Calculated properties

compound; symmetry; method; result
AgCCoSc2; #123; DFT-r2SCAN; "quadrupole coupling size (Co) 78.7 MHz; highest NQR line (Co) 16.9 MHz; field gradient Vzz (Ag) -2.40 ×10²¹ V/m²; field gradient's asymmetry (Ag) 0.00; field gradient Vzz (C) -2.21 ×10²¹ V/m²; field gradient's asymmetry (C) 0.00"
Cu4Ga3La2Zn; #115; DFT-r2SCAN; "quadrupole coupling size (Zn) 6.53 MHz; highest NQR line (Zn) 1.96 MHz"
LaCuSnTeSe2; Cmcm; r2SCAN+rVV10; "quadrupole coupling size (Cu) 9.83 MHz; highest NQR line (Cu) 5.44 MHz; field gradient Vzz (Sn) 2.65 ×10²¹ V/m²; field gradient's asymmetry (Sn) 0.89; field gradient Vzz (Te) -22.5 ×10²¹ V/m²; field gradient's asymmetry (Te) 0.07"
Al4Mo2Yb; #139; DFT-r2SCAN; "quadrupole coupling size (Al) 10.9 MHz; highest NQR line (Al) 3.20 MHz"
CaSbS3; Pnma; DFT-r2SCAN; "quadrupole coupling size (Sb) 78.0 MHz; highest NQR line (Sb) 23.4 MHz"
Br6CeNaRb2; #14; r2SCAN+U; "quadrupole coupling size (Na) 0.337 MHz; highest NQR line (Na) 0.189 MHz"
MgO2Zn; #156; DFT-r2SCAN; "quadrupole coupling size (Zn) 24.3 MHz; highest NQR line (Zn) 7.28 MHz"
La2Ru; P42/mnm; DFT-r2SCAN; "quadrupole coupling size (Ru) 24.0 MHz; highest NQR line (Ru) 6.88 MHz"
Ga2NiPd6; #69; DFT-r2SCAN; "quadrupole coupling size (Ga) 8.11 MHz; highest NQR line (Ga) 4.53 MHz"
Bi2CaO6; #162; DFT-r2SCAN; "quadrupole coupling size (Bi) 143 MHz; highest NQR line (Bi) 23.9 MHz; field gradient Vzz (O) -11.1 ×10²¹ V/m²; field gradient's asymmetry (O) 0.64; quadrupole coupling size (O) 6.90 MHz; highest NQR line (O) 1.94 MHz"
BaCa4Ge3; #123; DFT-r2SCAN; "quadrupole coupling size (Ca) 0.491 MHz; highest NQR line (Ca) 0.095 MHz"
Cu3Gd3Sb4; #220; DFT-r2SCAN; "quadrupole coupling size (Cu) 0.782 MHz; highest NQR line (Cu) 0.395 MHz; field gradient Vzz (Sb) -16.7 ×10²¹ V/m²; field gradient's asymmetry (Sb) 0.01; quadrupole coupling size (Sb) 219 MHz; highest NQR line (Sb) 65.8 MHz"